DFT results

| Formula | Symmetry | Functional | Formation energy [eV per atom] | lab value |
|---|---|---|---|---|
| ScMn2Ga5 | I4/mmm | r²SCAN | -0.37 | - |
| MgSiF6 | R-3 | r²SCAN | -3.61 | - |
| CsHSi2O5 | Pnma | r²SCAN | -2.59 | - |
| silver(II) oxide | I4_1/a | r²SCAN | -0.15 | Ag2O2 (P21/c): formation enthalpy -24.3 kJ/mol (single crystal, 298 K) |
| Li2ZnCl4 | Fd-3m | r²SCAN | -1.78 | - |
| stannite copper zinc silicon selenide | - | r²SCAN | -0.49 | - |
| CsAc3F10 | Fm-3m | r²SCAN | -4.30 | - |
| Th3Sb2N2 | C2/m | r²SCAN | -1.62 | - |
| octalithium silicate | P6_3cm | r²SCAN | -2.33 | - |
| Rb4Mg3H10 | Cmce | r²SCAN | -0.33 | - |
| cupric oxide | P4_2/mmc | r²SCAN | -0.76 | CuO (C2/c): formation enthalpy -156 kJ/mol (298 K) |
| Ba2FeReO6 | I4/mmm | r2SCAN+U | -2.49 | - |
| BiAs2S4 | P1 | r2SCAN+rVV10 | -0.18 | - |
| Gd2O2Te | I4/mmm | r²SCAN | -3.19 | - |
| iridium(III) sulfide | Pbcn | r²SCAN | -0.51 | formation enthalpy -234 kJ/mol |
| mercury tungstate | C2/c | r²SCAN | -1.71 | formation enthalpy -937 kJ/mol (298 K) |